Calculated properties

BaPt4Ga2 (P42/mnm, #136)
functional: r2SCAN
real part of the relative permittivity at 633 nm: 0.55
dielectric loss factor ε″ at 633 nm wavelength: 24

Rb2PtCl4 (P4/mmm)
functional: r²SCAN+rVV10
EFG Vzz (Rb): 1.74 ×10²¹ V/m²
asymmetry parameter η of the Rb EFG tensor: 0.82
magnitude of e²qQ/h at the Rb site: 5.63 MHz
position of the highest-frequency peak in the rubidium NQR spectrum: 3.11 MHz
EFG Vzz (Cl): 19.5 ×10²¹ V/m²
asymmetry parameter η of the Cl EFG tensor: 0.13